compound; space group; functional; nearest neighbours (Mg–O) [Å]; nearest neighbours (Sn–O) [Å]; nearest neighbours (K–O) [Å]
K2MgSnO4; I-4; r²SCAN; 1.96; 1.96; 2.69